Formula	Symmetry	System	Theory	S Bader charge q (ground state) [e]
α-quartz SiO2	P3221	S on O's site next to interstitial Cu, charge +1, atom: S with 2 Si at 2.12 to 2.13 Å and 1 Cu at 2.13 Å, part of the defect	r2SCAN	-1.30